formula & symmetry & case & theory & Bader charge on Ag at the saddle point [e] & transition-state silver magnetic moment [μ_B] & defect relaxation volume in the saddle-point configuration [Å³] & minimum Ag-B distance at the transition state [Å] & minimum Ag-Zr distance at the transition state [Å] \\
\hline
hexagonal ZrB2 & #191 & Ag(i) migration & r²SCAN & -0.50 & 0 & 26.9 & 1.93 & 2.23 \\